First-principles data

Compound; Symmetry; Method; Remark; Result
Ga2Al3As4P; R3m; HISS; -; theoretical band gap 2.11 eV
CaIn2O4; Fd-3m; PBEsol; without LO-TO splitting; maximum zone-center phonon frequency (no LO-TO splitting) 580 1/cm